* PbB<sub>4</sub>O<sub>7</sub> in Pmn2<sub>1</sub>, hole self-trapping: r2SCAN self-trapping energy 0.31 eV, height of the level above the top of the valence band 1.74 eV, lattice distortion energy 1.43 eV, barrier height for site-to-site hopping 0.11 eV
* Pr<sub>5</sub>Ni<sub>6</sub>In<sub>11</sub> (010) surface in Cmmm, terminated by In over 2 Pr: r2SCAN azimuthally averaged tensile surface stress 2.1 N/m
* cubic BaVO<sub>3</sub> (100) surface, terminated by half a plane of VO<sub>2</sub> over BaO: r2SCAN vacuum work function 3.97 eV
* InP, interstitial Ti (Ti<sub>i</sub>) diffusion, zinc-blende, q=+4: HSE06 ΔE<sub>m</sub> for three-dimensional migration 2.29 eV
* CuPt-ordered GaAs<sub>0.5</sub>P<sub>0.5</sub>, Vac<sub>As</sub>, at the defect's most favorable μ limit: r2SCAN with HSE06 band edges (remark: further charges may be stable) defect formation energy E^f for a mid-gap Fermi level 2.51 eV
* NaNbS2 in P63/mmc, (10-14) surface, ending in S over S and Na2Nb2, from the bulk band edges: r2SCAN ionization potential (IP) 3.58 eV
* ZrGe0.65Si0.35O4 in I41/a, random alloy: r2SCAN mean nearest-neighbor Ge–O bond distance 1.77 Å, mean nearest-neighbor Si–O bond distance 1.66 Å
* SnO<sub>2</sub> in P4<sub>2</sub>/mnm, interstitial S (S<sub>i</sub>) diffusion, rutile, q=+2: r2SCAN energy barrier for migration along [0 0 1] 1.29 eV, upper bound to the energy barrier for migration in three dimensions 1.44 eV
* beta-Ga<sub>2</sub>O<sub>3</sub>, O<sub>i</sub>–F<sub>O</sub> complex: HSE06 (remark: the host may rearrange around F_O–O_i(+1)) binding energy of the complex for (F<sub>O</sub>–O<sub>i</sub>)<sup>+</sup> from F<sub>O</sub><sup>+</sup> + O<sub>i</sub><sup>0</sup> (> 0 is attractive) 0.19 eV
* BaPdTeO<sub>6</sub> in P312, Te<sub>Pd</sub>, at the chemical potentials of the host's decomposition phases: r2SCAN with HSE06 band edges (remark: further charges may be stable) defect formation energy E^f for a mid-gap Fermi level -0.14 eV
* Mg3CdTe4 in P-4m2, Cd on Te's site, site 2g at 0 0.5 0.63: r2SCAN+rVV10 with HSE06 band edges zero-phonon energy for electron capture at a centre of charge +1 1.39 eV, reorganization energy for electron capture by the q = +1 defect 0.76 eV, PL peak position for radiative electron capture by the +1 charge state 0.63 eV, photoluminescence linewidth at room temperature for recombination of a conduction-band electron with the defect in charge state +1 0.47 eV
* monoclinic KYW<sub>2</sub>O<sub>8</sub> (110) surface, terminated by O over 2 O: r2SCAN energy of occupied surface states above the valence band maximum 0.41 eV, azimuthally averaged tensile surface stress 1.2 N/m
* SrZn<sub>2</sub>O<sub>3</sub> in Immm, Pr<sub>Sr</sub>, at the defect's most favorable μ limit: r2SCAN with HSE06 band edges defect formation energy E^f for a mid-gap Fermi level -0.19 eV
* elpasolite Rb2KBiF6, (1 1 0) face, terminated by 2 F over Rb2KBiF2, from the bulk band edges: r2SCAN ionization potential (IP) 5.94 eV
* wolframite-type GaTaO<sub>4</sub>, Vac<sub>O</sub>, 4g (0.23, 0.11, 0.92), in the defect's most favourable growth limit: r2SCAN with HSE06 band edges defect formation energy E^f for a mid-gap Fermi level 0.34 eV
* Cu0.65Ag0.35InTe2 in I-42d, random alloy: HSE06 calculated energy gap including spin-orbit interaction 0.82 eV, calculated band gap bowing parameter 0.06 eV